First-principles data

- Ni$_9$Ti$_2$Sc [P4/mmm]: r2SCAN meta-GGA color coordinate L* 85, color coordinate a* 2, yellowness (b*) 0.00, C* 2
- CuRhZrSc [F$\bar{4}$3m]: r2SCAN meta-GGA color coordinate L* 72, color coordinate a* 0.00, yellowness (b*) 15, C* 15
- Ni$_3$AsS [Pmc2$_1$]: r2SCAN meta-GGA color coordinate L* 79, color coordinate a* -1, yellowness (b*) 8, C* 8
- MgBaAs$_2$ [Fmm2]: r2SCAN+rVV10 color coordinate L* 60, color coordinate a* 4, yellowness (b*) -6, C* 7
- Ga$_2$Ni$_2$Y [I4/mmm]: r2SCAN meta-GGA color coordinate L* 80, color coordinate a* 3, yellowness (b*) 11, C* 12
- Heusler LuCu2In [Fm-3m]: r2SCAN meta-GGA color coordinate L* 78, color coordinate a* -4, yellowness (b*) 10, C* 11
- Ga$_4$Au$_3$Sr$_2$Si [P$\bar{4}$m2]: r2SCAN meta-GGA color coordinate L* 81, color coordinate a* 2, yellowness (b*) 8, C* 8
- Sr5Pt2Ga5 [C2/m]: r2SCAN meta-GGA color coordinate L* 79, color coordinate a* 2, yellowness (b*) 7, C* 7